Simulation summary

rev-vdW-DF2 gives O adatom on the Mo(110) surface with an initial PF$_3$ areal density of 3.6 nm⁻² (cell cross-section 1.12 nm^2) an adsorbate net charge from Bader charge analysis of -1.06 e, a ΔWF on adsorption of 0.19 eV and a top harmonic vibrational frequency of the adsorbed species of 496 cm⁻¹.
rev-vdW-DF2 gives CH3CH(CH3)OH adsorbed on Ir(111) precovered with 7.8 CO per nm² (1.03 nm² cell) (remark: the layer rearranges into a higher form than its reference, and a lower one may exist) an adsorbate net charge from Bader charge analysis of 0.14 e, a ΔWF on adsorption of -0.73 eV and a top harmonic vibrational frequency of the adsorbed species of 3503 cm⁻¹.
rev-vdW-DF2 gives OOH on Ru(0001) with 5.9 preadsorbed Cl atoms per nm² (cell cross-section 1.02 nm^2) (remark: an adsorbed state may be short-lived) an adsorbate net charge from Bader charge analysis of -0.56 e, a ΔWF on adsorption of 0.23 eV and a top harmonic vibrational frequency of the adsorbed species of 3319 cm⁻¹.
r2SCAN+rVV10 predicts that HNMe2 adsorbed on a free monolayer of MoSe2 (coverage 0.66 per nm², intact) has a Q$_{Bader}$(adsorbate), net of 0.03 e and an adsorbate-induced shift of the vacuum level of -0.35 eV.